First-principles data

When substitutional Ag on the Si site in alpha-quartz silicon dioxide [P3221, trigonal] (charge -2, spin 1/2, about C2 symmetry, nucleus: Si with 4 O at 1.59 to 1.62 Å, 6.23 Å from the atom with the most spin, mean of 2 alike) is calculated with HSE06 (remark: the isotropic part lacks core polarization), the ²⁹Si A-tensor principal component of least magnitude is -0.67 MHz, the ²⁹Si principal hyperfine coupling constant (intermediate in magnitude) is -0.73 MHz and the ²⁹Si A-tensor eigenvalue of greatest magnitude is -1.08 MHz. When a vacancy of Si in diamond cubic Si [Fd-3m] (charge +1, spin 1/2, about D2d symmetry, nucleus: Si with 4 Si at 2.35 to 2.41 Å, 2.39 Å from the atom with the most spin, mean of 4 alike) is calculated with HSE06 (remark: the ground state is unsure; may not be the lowest state of this charge; not fully relaxed; not the lowest state that a search found; the isotropic part lacks core polarization), the ²⁹Si A-tensor principal component of least magnitude is 2.49 MHz, the ²⁹Si principal hyperfine coupling constant (intermediate in magnitude) is 3.09 MHz and the ²⁹Si A-tensor eigenvalue of greatest magnitude is 5.47 MHz. We ran HSE06 on B on C's site next to O on C's site in 4H-SiC [P63mc] (4H polytype, charge 0, spin 1/2, on the hexagonal site of C and the quasi-cubic site of C, about Cs symmetry, nucleus: Si with 3 C at 1.86 to 1.87 Å, with the most spin) (remark: the isotropic part lacks core polarization) and found that its ²⁹Si A-tensor principal component of least magnitude is -285 MHz, its ²⁹Si principal hyperfine coupling constant (intermediate in magnitude) is -286 MHz and its ²⁹Si A-tensor eigenvalue of greatest magnitude is -476 MHz. When Fe on Si's site in β-Si3N4 [P63/m] (charge -2, spin 2, about Cs symmetry, nucleus: Si with 4 N at 1.66 to 1.76 Å, 3.14 Å from the atom with the most spin, mean of 2 alike) is calculated with HSE06 (remark: the isotropic part lacks core polarization), the ²⁹Si A-tensor principal component of least magnitude is -2.84 MHz, the ²⁹Si principal hyperfine coupling constant (intermediate in magnitude) is -3.45 MHz and the ²⁹Si A-tensor eigenvalue of greatest magnitude is -4.60 MHz. We ran HSE06 on the Si self-interstitial in zinc-blende SiGe (an ordered alloy, charge +1, spin 1/2, about C1 symmetry, nucleus: Si with 4 Ge at 2.39 to 2.41 Å, 3.29 Å from the atom with the most spin) (remark: this charge is never the stable one; sensitive to the k-mesh; the isotropic part lacks core polarization) and found that its ²⁹Si A-tensor principal component of least magnitude is -18.8 MHz, its ²⁹Si principal hyperfine coupling constant (intermediate in magnitude) is -19.6 MHz and its ²⁹Si A-tensor eigenvalue of greatest magnitude is -19.7 MHz.